Calculated properties

- YNbO₄ (P2/c), +0.8% (001) biaxial strain: DFT (PBEsol) longest distance from Y to its first shell of neighbours 2.458 Å, strain normal to the (001) plane -0.582 %
- FeB-type YNi (Pnma): DFT (PBEsol) longest distance from Y to its first shell of neighbours 2.927 Å
- Y₆ScInN₈ (C2/m), uniaxial strain ∥ [001]: +0.75%: DFT (PBE) longest distance from Y to its first shell of neighbours 2.465 Å, mean transverse strain -0.163 %
- YScGaN₃ (Imm2), +1.5% (001) biaxial strain: DFT (PBEsol) longest distance from Y to its first shell of neighbours 2.375 Å, strain normal to the (001) plane -0.786 %
- YTaO₄ (P2₁), +2.4% (001) biaxial strain: DFT (PBEsol) longest distance from Y to its first shell of neighbours 2.440 Å, strain normal to the (001) plane -2.089 %
- YScTa2O8 (P2), -1.6% uniaxial strain along [010]: DFT (PBEsol) longest distance from Y to its first shell of neighbours 2.330 Å, mean transverse strain 0.297 %
- La₂YAl₃O₉ (Cmmm), under 3 GPa pressure: DFT (PBEsol) longest distance from Y to its first shell of neighbours 2.634 Å, change in volume -1.371 %
- Y₃ScSi₆N₈O₆ (Cm), uniaxial strain ∥ [100]: +1%: DFT (PBEsol) longest distance from Y to its first shell of neighbours 2.909 Å, mean transverse strain -0.224 %
- YSc₇N₈ (P2/m), -3% (001) biaxial strain: DFT (PBEsol) longest distance from Y to its first shell of neighbours 2.299 Å, strain normal to the (001) plane 1.411 %
- La₄YLuO₉ (Cm), -0.5% (100) biaxial strain: DFT (PBEsol) longest distance from Y to its first shell of neighbours 2.243 Å, strain normal to the (100) plane 0.586 %
- YSc4InN6 (C2/m), +1.6% biaxial strain in the (001) plane: r2SCAN meta-GGA longest distance from Y to its first shell of neighbours 2.398 Å, strain normal to the (001) plane -0.737 %
- LuYZrTa (Pmm2): r2SCAN meta-GGA longest distance from Y to its first shell of neighbours 3.460 Å